| formula | method | remark | proposed-path barrier height above the adsorbed initial state [eV] |
|---|---|---|---|
| the reaction Zn(C2H5)* → Zn* + C2H5* on Pt(111) | r²SCAN+rVV10//rev-vdW-DF2 | the same calculation in rev-vdW-DF2 missed its lab check; no saddle, as the path falls straight to the products | 0.03 |